| Compound | Space group | System | Theory | Remark | Result |
|---|---|---|---|---|---|
| Mo₄S₅Se₂Te | - | ultrathin sheet | HSE06 | doubtful | EA 3.66 eV |
| defect wurtzite HC₂N₃ | - | - | HSE06 | - | calculated max. energy gap near E_F 6.106 eV; calculated electronic gap between occupied and empty levels 6.106 eV |
| 6R-tantalum(IV) sulfide | R3m, #160 | Te(Ta) center (site 2 of 2), 1 in every 8 substituted | PET-OMAD-S (machine-learned potential) | doubtful: it includes the strain energy of another functional's geometry | energy of substitution 4.90 eV |
| InGaAl3As5 | Cm | - | PET-OMAD-S (machine-learned potential) | - | formation energy -0.35 eV atom⁻¹ |
| MoSi2-type Au₂Al | I4/mmm, #139 | Pb(Al) center, 1 in every 9 substituted | r2SCAN | - | energy of substitution 2.18 eV |
| Hf₃Pd₂NiGaAl₂ | Amm2, #38 | - | r2SCAN | - | formation energy -0.73 eV atom⁻¹ |
| HfAlC₂ | P4/mmm, #123 | (110) face, thickness t = 6.8 Å | HISS | - | calculated E_gap 0.00 eV |
| InGa₂As₂Sb | Cm, #8 | neutral v(In) center, 36-atom host supercell | r2SCAN | - | avg. 1NN radial relaxation around the defect (+ outward, − inward) -0.253 angstrom; greatest distance moved by any host atom 0.301 angstrom |
| SrPdAg₄ | P6̄m2, #187 | neutral Oᵢ center, 36-atom host supercell | r2SCAN | doubtful | electronic density of states near the Fermi level (within about 0.4 eV) 0.247 states/eV per atom |
| Pd₁₃Sn₂ | P1̄, #2 | - | PBEsol | - | electronic density of states near the Fermi level (within about 0.4 eV) 1.004 states/eV per atom; modulus of rigidity (Hill average) 53.69 GPa; modulus of elasticity (Hill average) 147.3 GPa; isotropic Poisson ratio (VRH) 0.372; longitudinal wave velocity of the polycrystalline aggregate 4.715 km/s; polycrystalline transverse sound velocity 2.126 km/s |
| TmSeO₃Cl | Pnma, #62 | (010) face, thickness t = 6.9 Å | PBEsol | - | EA 6.72 eV |
| B2 PdAl | Pm3̄m, #221 | Ge(Al) center, 1 in every 16 substituted | PBEsol | - | energy of substitution 1.39 eV |
| Pd₃AuBi₆Sb₂ | R3̄, #148 | Ag(Au) center, 1 in every 4 substituted | PBEsol | - | energy of substitution 0.52 eV |
| Ba₂AgZn₄Ge₃ | P4̄m2, #115 | - | rev-vdW-DF2 | - | electronic density of states near the Fermi level (within about 0.4 eV) 0.347 states/eV per atom |
| YScN₂ | I4₁/amd, #141 | (001) face, thickness t = 11.6 Å | PBEsol | - | surface energy γ 1.16 J m⁻² |
| SrPdO3 | Cmcm | - | r2SCAN | - | K_0 153 GPa |
| CaPb₂O₂Cl₂ | C2/m, #12 | - | HSE06 | doubtful: it includes the strain energy of another functional's geometry | formation energy -1.76 eV atom⁻¹ |
| A15 trimolybdenum silicide | Pm3̄n, #223 | W(Si) center, 1 in every 8 substituted | PBEsol | - | energy of substitution 2.52 eV |
| La₂Y₂Zn₃Ga | R3m, #160 | - | r²SCAN+SOC | doubtful: it includes the strain energy of another functional's geometry | mixing enthalpy with respect to R3̄m La₄Zn₃Ga and R3̄m Y₄Zn₃Ga 22.23 meV per atom |
| V₃Mo₂Pd | P4/mmm, #123 | (110) face, thickness t = 8.7 Å | r2SCAN | - | surface energy γ 2.49 J m⁻² |
| ordered Cs₁.₅Li₁.₅As | R3̄m, #166 | Sn(As) center, 1 in every 8 substituted | PBEsol | - | lattice parameter a 6.448 angstrom; c-axis length 22.43 angstrom; average distance from the dopant site to its 3 nearest neighbors 2.753 angstrom; relative variation of the volume per atom 2.705 % |
| Au3Sn2 | Fdd2 | (010) surface, 10.4 Å film | TM | - | electron work function 4.36 eV |
| ordered GaSe₀.₇₅S₀.₂₅ | Pmc2₁, #26 | - | HISS+SOC | - | calculated E_gap 2.35 eV |
| ordered Sr₀.₇₅Ca₀.₂₅O | Pm3̄m, #221 | - | HSE06 | - | m_h* (harmonic average over directions) 0.875 m₀; modulus of rigidity (Hill average) 63.46 GPa; modulus of elasticity (Hill average) 156.3 GPa; elastic stiffness constant C11 186.2 GPa; elastic stiffness constant C12 52.56 GPa; elastic stiffness constant C44 61.31 GPa |